Computed values

* PtPdCo₆ [#123]: r2SCAN ρ 11.26 g cm⁻³, ΔE vs. competing phases 73 meV/atom, cohesive energy Ec 4.76 eV/atom, total density of states (TDOS) at EF 0.72 per eV per atom
* FeCo2Zn [Fm-3m]: PBEsol ρ 9.00 g cm⁻³, ΔE vs. competing phases 20 meV/atom, total density of states (TDOS) at EF 0.76 per eV per atom
* Mo₂Nb₃C [#12]: r2SCAN ρ 8.76 g cm⁻³, ΔE vs. competing phases 39 meV/atom, cohesive energy Ec 6.68 eV/atom, total density of states (TDOS) at EF 0.40 per eV per atom
* ZnAl₂Se₄ (zinc aluminum selenide) [#156]: r2SCAN ρ 4.45 g cm⁻³, ΔE vs. competing phases 113 meV/atom, cohesive energy Ec 3.56 eV/atom [lab value: ZnAl2Se4 (I-4): density = 4.37 g/cm³ (direct experimental density, not x-ray)]
* Sm₄Ba₃O₉ [#12]: r2SCANh ρ 6.92 g cm⁻³, ΔE vs. competing phases 60 meV/atom
* Cd₂MgAs₂ [#164]: r2SCAN+rVV10 ρ 6.03 g cm⁻³, ΔE vs. competing phases 24 meV/atom, cohesive energy Ec 2.46 eV/atom
* orthorhombic sodium manganese dioxide: r2SCAN+U ρ 4.23 g cm⁻³, ΔE vs. competing phases -65 meV/atom [lab value: density = 4.2 g/cm³ (β)]
* Zr₂SiN₄ [#11]: r2SCAN ρ 5.01 g cm⁻³, ΔE vs. competing phases 173 meV/atom, cohesive energy Ec 6.49 eV/atom
* PbCrO₄ (lead chromate) [#141]: r2SCAN+rVV10 ρ 5.83 g cm⁻³, ΔE vs. competing phases 18 meV/atom, cohesive energy Ec 4.82 eV/atom [lab value: PbCrO4 (P21/c): density = 6.02 g/cm³, cohesive energy = 2519.2 kJ/mol (standard enthalpy of atomisation at 298 K)]
* ThCN [#12]: r2SCAN ρ 8.42 g cm⁻³, ΔE vs. competing phases 30 meV/atom, cohesive energy Ec 7.26 eV/atom
* BiInNb₃ [#166]: r2SCAN+rVV10 ρ 9.28 g cm⁻³, ΔE vs. competing phases 177 meV/atom, cohesive energy Ec 5.02 eV/atom, total density of states (TDOS) at EF 0.81 per eV per atom
* Hf₂CoLaN₄ [#13]: r2SCAN ρ 9.69 g cm⁻³, ΔE vs. competing phases 290 meV/atom, cohesive energy Ec 6.33 eV/atom